* MgCo4O8 (C2/m): r2SCAN+U shifted to the HSE06 gap calculated onset above band gap 0.12 eV, onset of direct absorption at 10 per μm 3.01 eV, direct absorption at 589 nm 0.00 per μm, efficiency of an ideal solar cell 0.5 μm thick by direct absorption 12.2 %
* Ca3Ag8 (Im-3m): DFT (r2SCAN) volume 22.2 Å³/atom
* Cs₂MoI₂Cl₄ (#139): r2SCAN+U+rVV10 volume 34.1 Å³/atom
* CaGa₃(BO₃)₄ (#155): DFT (r2SCAN) nearest neighbours (B–O) 1.36 Å, nearest neighbours (Ga–O) 1.91 Å, nearest neighbours (Ca–O) 2.39 Å
* zirconium ditelluride (#166): r2SCAN+rVV10 elastic constant (C11) 70.7 GPa, elastic constant (C12) 15.1 GPa, elastic constant (C13) 8.9 GPa, elastic constant (C33) 34.6 GPa, elastic constant (C44) 4.5 GPa, elastic constant (C14) -0.7 GPa
* Mn(SO4)2·2H2O (P-1): r2SCAN+U+rVV10 calculated band gap 1.92 eV
* LaMg₅Rh₂ (#71): DFT (r2SCAN) mean Bader basin volume (La) 24.8 Å³, mean Bader basin volume (Mg) 9.8 Å³, mean Bader basin volume (Rh) 47.6 Å³
* VCu5Au6 (Immm): DFT (r2SCAN) states at the Fermi level per eV per atom of its element (V 3d) 1.19, states at the Fermi level per eV per atom of its element (Cu 3d) 0.094, states at the Fermi level per eV per atom of its element (Au 5d) 0.083